4H-SiC, C-site Pb, Wyckoff 2b site, 4-fold coordinated by Si, mean neighbour distance 1.88 Å by HSE06 → Pb–Si nearest-neighbour bond length for charge +3 2.32 Å, displacement of Pb from the lattice site in charge state +3 0.11 Å, Pb–Si nearest-neighbour bond length for charge +2 2.34 Å, displacement of Pb from the lattice site in charge state +2 0.09 Å, Pb–Si nearest-neighbour bond length for charge +1 2.33 Å, displacement of Pb from the lattice site in charge state +1 0.06 Å